Computed values

Compound, Case, Theory, sum of Al atomic spin populations [electrons], sum of O atomic spin populations [electrons], sum of Rh atomic spin populations [electrons]
corundum (Al2O3), "Rh-for-Al substitution, defect charge +1, electron spin 1/2, point symmetry ~C1", DD-PBE0 on HSE06 geometries, 0.01, 0.23, 0.76